DFT results

Formula, Symmetry, Case, Theory, Remark, Mean Si–O distance (defect Si to 3 O neighbours) [Å], Total spin moment m_spin [Bohr magnetons]
monoclinic HfO2, P21/c, "Si on Hf's site next to Zr on Hf's site, charge 0, C1 symmetry", DFT (r2SCAN), the structure may be metastable in r2SCAN, 1.666, 0